DFT results

Q: What does rev-vdW-DF2 give for SiH3N(CH3)2 adsorbed on the (131) surface of C54-phase TiSi2 with mixed Si/Ti termination (lattice parameters a < b < c) (remark: this method missed its lab check on binding energies; some starts fell apart, so it may be short-lived)?
A: The free energy of adsorption with harmonic vibrational contributions at 200 °C and 10 Pa is -0.45 eV, the free energy of adsorption with harmonic vibrational contributions at 300 °C and 10 Pa is -0.17 eV and the free energy of adsorption with harmonic vibrational contributions at 400 °C and 10 Pa is 0.11 eV.

Q: What does rev-vdW-DF2 give for Al/Sc-terminated Al3Sc(111) with adsorbed Al(C2H5)2Br (remark: this method missed its lab check on binding energies; some starts fell apart, so it may be short-lived)?
A: The free energy of adsorption with harmonic vibrational contributions at 200 °C and 10 Pa is -0.42 eV, the free energy of adsorption with harmonic vibrational contributions at 300 °C and 10 Pa is -0.15 eV and the free energy of adsorption with harmonic vibrational contributions at 400 °C and 10 Pa is 0.12 eV.

Q: What does r2SCAN+rVV10//rev-vdW-DF2 give for CH3C(CH3)C(CH3)CH3 on Ru(0001) (remark: the same calculation in rev-vdW-DF2 missed its lab check on binding energies)?
A: The free energy of adsorption with harmonic vibrational contributions at 200 °C and 10 Pa is -0.22 eV, the free energy of adsorption with harmonic vibrational contributions at 300 °C and 10 Pa is 0.07 eV and the free energy of adsorption with harmonic vibrational contributions at 400 °C and 10 Pa is 0.37 eV.

Q: What does optB88-vdW//rev-vdW-DF2 give for N2 adsorbed on Al-terminated Al3Ti(110) (remark: the same calculation in rev-vdW-DF2 missed its lab check on binding energies)?
A: The free energy of adsorption with harmonic vibrational contributions at 200 °C and 10 Pa is 0.41 eV, the free energy of adsorption with harmonic vibrational contributions at 300 °C and 10 Pa is 0.66 eV and the free energy of adsorption with harmonic vibrational contributions at 400 °C and 10 Pa is 0.91 eV.

Task: estimate the RPBE//rev-vdW-DF2 result for SiI2 adsorbed on Mo(111) (remark: the same calculation in rev-vdW-DF2 missed its lab check on binding energies).
Answer: free energy of adsorption with harmonic vibrational contributions at 200 °C and 10 Pa -1.76 eV, free energy of adsorption with harmonic vibrational contributions at 300 °C and 10 Pa -1.50 eV and free energy of adsorption with harmonic vibrational contributions at 400 °C and 10 Pa -1.23 eV

Q: What does r2SCAN+rVV10//rev-vdW-DF2 give for CH3C(CH2)OH adsorbed on the (111) facet of CoSi2 with Si as the terminating layer (remark: the same calculation in rev-vdW-DF2 missed its lab check on binding energies)?
A: The free energy of adsorption with harmonic vibrational contributions at 200 °C and 10 Pa is 0.24 eV, the free energy of adsorption with harmonic vibrational contributions at 300 °C and 10 Pa is 0.49 eV and the free energy of adsorption with harmonic vibrational contributions at 400 °C and 10 Pa is 0.74 eV.

Q: What does r2SCAN+rVV10//rev-vdW-DF2 give for Al(CH3)3 on Cu(111) (remark: the same calculation in rev-vdW-DF2 missed its lab check on binding energies)?
A: The free energy of adsorption with harmonic vibrational contributions at 200 °C and 10 Pa is 0.11 eV, the free energy of adsorption with harmonic vibrational contributions at 300 °C and 10 Pa is 0.36 eV and the free energy of adsorption with harmonic vibrational contributions at 400 °C and 10 Pa is 0.60 eV.

Q: What does rev-vdW-DF2 give for CH3I adsorbed on Si-terminated tetragonal MoSi2(112) (remark: this method missed its lab check on binding energies)?
A: The free energy of adsorption with harmonic vibrational contributions at 200 °C and 10 Pa is 0.56 eV, the free energy of adsorption with harmonic vibrational contributions at 300 °C and 10 Pa is 0.77 eV and the free energy of adsorption with harmonic vibrational contributions at 400 °C and 10 Pa is 0.98 eV.

Task: estimate the rev-vdW-DF2 result for Al(CH3)3* on Al-terminated θ-CuAl2(001) (remark: this method missed its lab check on binding energies).
Answer: free energy of adsorption with harmonic vibrational contributions at 200 °C and 10 Pa 0.32 eV, free energy of adsorption with harmonic vibrational contributions at 300 °C and 10 Pa 0.58 eV and free energy of adsorption with harmonic vibrational contributions at 400 °C and 10 Pa 0.84 eV

Task: estimate the rev-vdW-DF2 result for Ni(Me-amd)2 adsorbed on Al/Ni-terminated NiAl(110) (Me-amd: N,N'-dimethylacetamidinate) (remark: this method missed its lab check on binding energies).
Answer: free energy of adsorption with harmonic vibrational contributions at 200 °C and 10 Pa -1.59 eV, free energy of adsorption with harmonic vibrational contributions at 300 °C and 10 Pa -1.23 eV and free energy of adsorption with harmonic vibrational contributions at 400 °C and 10 Pa -0.88 eV

Task: estimate the optB88-vdW//rev-vdW-DF2 result for Ru(acac)3 adsorbed on Al-terminated RuAl(100) (acac: acetylacetonate) (remark: the same calculation in rev-vdW-DF2 missed its lab check on binding energies).
Answer: free energy of adsorption with harmonic vibrational contributions at 200 °C and 10 Pa -2.13 eV, free energy of adsorption with harmonic vibrational contributions at 300 °C and 10 Pa -1.77 eV and free energy of adsorption with harmonic vibrational contributions at 400 °C and 10 Pa -1.40 eV

Q: What does RPBE//rev-vdW-DF2 give for atomic Cl adsorbed on Rh(111) (remark: the same calculation in rev-vdW-DF2 missed its lab check on binding energies)?
A: The free energy of adsorption with harmonic vibrational contributions at 200 °C and 10 Pa is -1.94 eV, the free energy of adsorption with harmonic vibrational contributions at 300 °C and 10 Pa is -1.73 eV and the free energy of adsorption with harmonic vibrational contributions at 400 °C and 10 Pa is -1.52 eV.

Q: What does r2SCAN+rVV10//rev-vdW-DF2 give for SiH3Br adsorbed on Si-terminated ZrSi2(021) (axes c < a < b) (remark: the same calculation in rev-vdW-DF2 missed its lab check on binding energies)?
A: The free energy of adsorption with harmonic vibrational contributions at 200 °C and 10 Pa is 0.66 eV, the free energy of adsorption with harmonic vibrational contributions at 300 °C and 10 Pa is 0.90 eV and the free energy of adsorption with harmonic vibrational contributions at 400 °C and 10 Pa is 1.13 eV.

Task: estimate the rev-vdW-DF2 result for SiF2 adsorbed on the (10-12) facet of NbSi2 with Si as the terminating layer (remark: this method missed its lab check on binding energies).
Answer: free energy of adsorption with harmonic vibrational contributions at 200 °C and 10 Pa -0.55 eV, free energy of adsorption with harmonic vibrational contributions at 300 °C and 10 Pa -0.30 eV and free energy of adsorption with harmonic vibrational contributions at 400 °C and 10 Pa -0.06 eV

Q: What does optB88-vdW//rev-vdW-DF2 give for CH3CH(CH3)OH adsorbed on Al-terminated γ-TiAl(110) (remark: the same calculation in rev-vdW-DF2 missed its lab check on binding energies)?
A: The free energy of adsorption with harmonic vibrational contributions at 200 °C and 10 Pa is 0.33 eV, the free energy of adsorption with harmonic vibrational contributions at 300 °C and 10 Pa is 0.58 eV and the free energy of adsorption with harmonic vibrational contributions at 400 °C and 10 Pa is 0.82 eV.

Q: What does optB88-vdW//rev-vdW-DF2 give for atomic Cl adsorbed on Si-terminated PtSi(011) (axes b < a < c) (remark: the same calculation in rev-vdW-DF2 missed its lab check on binding energies)?
A: The free energy of adsorption with harmonic vibrational contributions at 200 °C and 10 Pa is -2.80 eV, the free energy of adsorption with harmonic vibrational contributions at 300 °C and 10 Pa is -2.60 eV and the free energy of adsorption with harmonic vibrational contributions at 400 °C and 10 Pa is -2.40 eV.

Q: What does optB88-vdW//rev-vdW-DF2 give for cod adsorbed on Ir(111) (cod: 1,5-cyclooctadiene) (remark: the same calculation in rev-vdW-DF2 missed its lab check on binding energies)?
A: The free energy of adsorption with harmonic vibrational contributions at 200 °C and 10 Pa is -0.52 eV, the free energy of adsorption with harmonic vibrational contributions at 300 °C and 10 Pa is -0.21 eV and the free energy of adsorption with harmonic vibrational contributions at 400 °C and 10 Pa is 0.09 eV.

Q: What does r2SCAN+rVV10//rev-vdW-DF2 give for cyclo[CH(SiCl3)CHCHCHCH]/δ-Ni2Si(100), Ni-terminated (axes b < a < c) (remark: the same calculation in rev-vdW-DF2 missed its lab check on binding energies)?
A: The free energy of adsorption with harmonic vibrational contributions at 200 °C and 10 Pa is -0.98 eV, the free energy of adsorption with harmonic vibrational contributions at 300 °C and 10 Pa is -0.68 eV and the free energy of adsorption with harmonic vibrational contributions at 400 °C and 10 Pa is -0.38 eV.

Task: estimate the rev-vdW-DF2 result for Si/Ti-terminated Ti5Si3(0001) with adsorbed NH3 (remark: this method missed its lab check on binding energies; the program warned about an electronic state).
Answer: free energy of adsorption with harmonic vibrational contributions at 200 °C and 10 Pa -0.11 eV, free energy of adsorption with harmonic vibrational contributions at 300 °C and 10 Pa 0.11 eV and free energy of adsorption with harmonic vibrational contributions at 400 °C and 10 Pa 0.33 eV

Task: estimate the rev-vdW-DF2 result for H2O adsorbed on the (110) facet of Al3Ta with Al as the terminating layer (remark: this method missed its lab check on binding energies).
Answer: free energy of adsorption with harmonic vibrational contributions at 200 °C and 10 Pa 0.53 eV, free energy of adsorption with harmonic vibrational contributions at 300 °C and 10 Pa 0.74 eV and free energy of adsorption with harmonic vibrational contributions at 400 °C and 10 Pa 0.95 eV

Task: estimate the optB88-vdW//rev-vdW-DF2 result for CH2CCHCCH on the Ni/Si-terminated NiSi(010) surface (b < a < c setting) (remark: the same calculation in rev-vdW-DF2 missed its lab check on binding energies).
Answer: free energy of adsorption with harmonic vibrational contributions at 200 °C and 10 Pa -2.63 eV, free energy of adsorption with harmonic vibrational contributions at 300 °C and 10 Pa -2.29 eV and free energy of adsorption with harmonic vibrational contributions at 400 °C and 10 Pa -1.95 eV

Task: estimate the r2SCAN+rVV10//rev-vdW-DF2 result for surface-bound CH2CCH2 on IrSi (011) in the b < a < c axis setting, Si-terminated (remark: the same calculation in rev-vdW-DF2 missed its lab check on binding energies).
Answer: free energy of adsorption with harmonic vibrational contributions at 200 °C and 10 Pa -0.92 eV, free energy of adsorption with harmonic vibrational contributions at 300 °C and 10 Pa -0.64 eV and free energy of adsorption with harmonic vibrational contributions at 400 °C and 10 Pa -0.36 eV

Q: What does r2SCAN+rVV10//rev-vdW-DF2 give for CH3CHCH2 adsorbed on the (10-12) facet of TaSi2 with Si as the terminating layer (remark: the same calculation in rev-vdW-DF2 missed its lab check on binding energies)?
A: The free energy of adsorption with harmonic vibrational contributions at 200 °C and 10 Pa is 0.12 eV, the free energy of adsorption with harmonic vibrational contributions at 300 °C and 10 Pa is 0.40 eV and the free energy of adsorption with harmonic vibrational contributions at 400 °C and 10 Pa is 0.68 eV.

Task: estimate the rev-vdW-DF2 result for SiH3N(CH3)2 on W(110) (remark: this method missed its lab check on binding energies).
Answer: free energy of adsorption with harmonic vibrational contributions at 200 °C and 10 Pa -1.83 eV, free energy of adsorption with harmonic vibrational contributions at 300 °C and 10 Pa -1.52 eV and free energy of adsorption with harmonic vibrational contributions at 400 °C and 10 Pa -1.22 eV